Calculated properties

Q: What does HSE06 give for Mg at the Zn position in zincblende zinc monosulfide?
A: The nearest-neighbor Mg-S distance (charge state 0) is 2.38 Å and the Δr(Mg) from the lattice site, q = 0 is 0.01 Å.